Simulation summary

Calculations on La2HfZrO7 (Cm) with r²SCAN+D3(BJ)-ATM yield a highest zone-centre vibration of the computed cell of 791.1 cm⁻¹ and an energy of mixing from La2Zr2O7 and La2Hf2O7 in the C2/m structure of -0.003 meV/atom.
Calculations on trisilver arsenide (Ag3As) (Pm-3m) with WC yield a formation energy of 0.43 eV/atom.
Calculations on cadmium orthosilicate (Cd2SiO4) (Pbam) with r²SCAN yield a highest zone-centre vibration of the computed cell of 788.2 cm⁻¹.
With r²SCAN, we obtain for BiCuSrTe3 (P21/m) (remark: without LO-TO splitting) a highest zone-center phonon of 163 cm-1.
Calculations on BiCuBa (P-6m2) with PET-OMAD-S (machine-learned potential) yield a shear modulus (Hill average) of 24.46 GPa, a Young's modulus (Hill average) of 60.84 GPa, an elastic constant C11 of 87.70 GPa, an elastic constant C12 of 36.21 GPa, an elastic constant C13 of 11.95 GPa and an elastic constant C33 of 69.07 GPa.
Calculations on LuSc3O6 (P3m1) with r²SCAN yield a volume of 11.4 Å³/atom.
Calculations on Ga3MgSr (I-4m2) with r²SCAN yield a formation energy of -0.46 eV/atom.
Calculations on RhIrMo2 (P4/mmm) ((001) in-plane biaxial strain of +2.4%) with MACE-MPA-0 (machine-learned potential) yield a lowest optical phonon at the zone centre (negative if imaginary) of 69.11 cm⁻¹.
Calculations on Si6GeC5 (P31m) (applied [1-100]–[0001] shear of +1.5%) with MACE-MPA-0 (machine-learned potential) (remark: without LO-TO splitting) yield a highest zone-center phonon of 703 cm-1.
Calculations on GaCd2CsSe4 (I-42m) with r²SCAN (remark: doubtful: a reported test of magnetic order or of stability may not show what is said of it) yield a volume of 29.7 Å³/atom.
Calculations on CdLiKO2 (P3m1) with r²SCAN yield a density of 4.338 g/cm³, a mean distance to the nearest neighbour of 2.237 Å, a lattice constant a of 3.492 Å, a lattice constant c of 6.905 Å and a mean distance from the O site to its 4 nearest neighbours of 2.209 Å.
Calculations on Pd2PtTi (P4/mmm) with SCAN yield a density of states within about 0.2 eV of the Fermi level of 0.272 states/eV per atom and a mean Fermi velocity of 3.029 10⁵ m/s.